When the reaction cyclo[CH2CH2CH2CH2CH2CH2]* → cyclo[CH2CH2CH2CH2CH2CH]* + H* on Al-terminated RuAl(100) is calculated with optB88-vdW//rev-vdW-DF2 (remark: not checked against measurements), the reaction energy (each species adsorbed separately) is 0.03 eV.